Simulation summary

compound	case	functional	remark	result
O interstitial in low-density amorphous InGaZnO4 (4.75 g/cm³)	charge -2, as an oxide ion, with O bonded to Ga at 1.86 Å, Ga at 1.98 Å, Zn at 2.03 Å	DFT (r2SCAN)	a learned potential made the glass	highest local vibrational mode frequency of the defect (harmonic, frozen host) 615 cm^-1; Bader effective charge of that O -1.32 e
F on O's site in amorphous In-Ga oxide (In:Ga = 1:1)	charge +1, as a fluoride ion, with F bonded to In at 2.13 Å, In at 2.18 Å, In at 2.31 Å	DFT (r2SCAN)	a learned potential made the glass	highest local vibrational mode frequency of the defect (harmonic, frozen host) 408 cm^-1; Bader effective charge of that F -0.79 e
fluorine interstitial (F_i) in amorphous In-Ga oxide with In:Ga = 1:5	charge -1, as a fluoride ion, with F bonded to Ga at 1.95 Å, In at 2.28 Å	DFT (r2SCAN)	a learned potential made the glass	highest local vibrational mode frequency of the defect (harmonic, frozen host) 400 cm^-1; Bader effective charge of that F -0.81 e
Cl on O's site in amorphous In-Ga-Zn oxide (In:Ga:Zn = 2:2:1)	charge -1, as a chloride ion, with two electrons trapped near it, with Cl bonded to Ga at 2.22 Å, Zn at 2.32 Å	DFT (r2SCAN)	a learned potential made the glass	highest local vibrational mode frequency of the defect (harmonic, frozen host) 314 cm^-1; Bader effective charge of that Cl -0.63 e